Computed values

## CdBrCl (space group P2_1/c)
r²SCAN+rVV10 results
calculated band gap Eg: 3.7 eV

## NaLuO2 (space group C2/m)
r²SCAN results
ρ: 7.48 g/cm³
energy relative to competing phases: 5 meV per atom
cohesive energy of the solid: 5.83 eV per atom

## CuMg2O2Cl (space group R-3m)
r²SCAN results
ρ: 3.62 g/cm³
energy relative to competing phases: 115 meV per atom
cohesive energy of the solid: 4.45 eV per atom

## MoS2 with Nb impurities at 10^19.5 cm⁻³, grown at 1100 °C under conditions corresponding to 0.85 on a scale from anion-poor (0) to anion-rich (1)
Our DFT code (r²SCAN) results
remark: an upper limit
log10 of the compensating charge density in cm⁻³: 12

## negatively charged NV center in cubic SiC strained by (+1%, +1%, +1%) with ¹³C and ²⁹Si abundances of 3.55% and 0.5%
Our DFT code (PBE, 216 sites) and PyCCE results
isotropic part of the ¹³C hyperfine tensor at C1: 47.9 MHz
nuclear spin memories per defect: 0.510
inhomogeneous dephasing time T2*: 1.30 µs

## Ca2Zn (space group I4/mmm), (0 0 1) slab
RPBE results
RPBE activation energy for NH3 dissociation from the gas phase: 0.59 eV
RPBE activation energy for NH3* dissociation: 1.08 eV
ETS for NH3 dissociation in RPBE: 0.59 eV
DFT-RPBE adsorption energy Ead of molecularly adsorbed NH3: -0.49 eV
RPBE energy of NH3 fragments coadsorbed on neighboring sites: -1.18 eV

## Ba2AlNbO6 (space group Fm-3m)
r²SCAN results
V/N: 13 Å³ per atom

## Ce2Th3N6H2 (space group R-3m), (0001) slab
r²SCAN+rVV10 results
ionisation energy: 4.7 eV

## Ra3CoScO6 (space group Cmcm), (0 1 0) slab, NM calculation
r²SCAN results
ionisation energy: 2.9 eV

## PbCd(BO3)2 (space group R-3)
r²SCAN results
clamped-ion permittivity ε∞ computed with the r2SCAN functional: 3.95

## CsRu2As2 (space group I4/mmm)
r²SCAN+rVV10 results
formation enthalpy: -0.5 eV per atom

## S–Sn in 4 µm of silicon, doped to 5e14 cm⁻³
VASP (PBE, full mesh) results
first level above the valence band edge: 0.444 eV
position of the last level below the conduction band minimum (CBM): 0.380 eV
base-10 logarithm of the dark current density: -15.6 A/cm²

## Na2ThH6 (space group P-62m)
r²SCAN results
net spin moment: 0.0 μ_B/atom

## CsSn2 (space group P-3m1)
GGA-PBE results
V/N: 43 Å³ per atom

## Li2BeO2 (space group I-42d)
r²SCAN results
net spin moment: 0.0 μ_B/atom

## Sr3(BO3)As (space group P6_3/mmc)
r²SCAN results
ρ: 4.19 g/cm³
energy relative to competing phases: -52 meV per atom
cohesive energy of the solid: 5.47 eV per atom